Calculated properties

Formula	System	Functional	Remark	Shortest C-F bond distance [Å]	d_max(C–F) [Å]	d_C-C [Å]	Height along the surface normal, measured from the adsorbate-free slab's topmost heavy atom [Å]
OH/H2O-terminated GaN(0001) (3:1, one adsorbate on each top Ga atom)	C atom (in C5HF6O2, which has no bond to the surface; bonded to 3 F and C; one of 2 alike) of reacted hexafluoroacetylacetone (enol) (split into C5HF6O2 (with no bond to the surface) and H (on O)), surface concentration Γ = 0.95 nm⁻²	r2SCAN+rVV10	the slab has an unscreened polarization field; the surface is metastable, as it has a lower form; other products may be lower	1.34	1.36	1.54	3.4